Q: What does r²SCAN give for La4Y6Pd3Pt [P1, triclinic]?
A: The calculated band gap is 0.00 eV.

Task: estimate the PBEsol+DMFT result for Ti2TaZn6 [P6/mmm].
Answer: calculated band gap 0.00 eV

Q: What does PBEsol give for the (110) CrCo5Al4 surface [P4/mmm, tetragonal] (film thickness 6.0 Å)?
A: The calculated band gap is 0.00 eV.

Q: What does r²SCAN give for the (010) Sr3Ir2Ga4 surface [C2/m, monoclinic] (film thickness 4.5 Å)?
A: The calculated band gap is 0.00 eV.

Q: What does HSE06 give for the (100) surface of Hg2ZnO3 [Cmc21] (5.3 Å film)?
A: The calculated band gap is 2.84 eV.

Task: estimate the PBEsol result for the (100) surface of Au3Cu7 [C2/m] (19.9 Å film).
Answer: calculated band gap 0.00 eV

Q: What does PBEsol give for the (100) Mn2FeCo surface [I-4m2, tetragonal] (film thickness 6.9 Å) (remark: doubtful)?
A: The calculated band gap is 0.00 eV.

Q: What does PBEsol give for the (11-20) ZrGe2O6 surface [P-31m, trigonal] (film thickness 9.8 Å)?
A: The calculated band gap is 3.54 eV.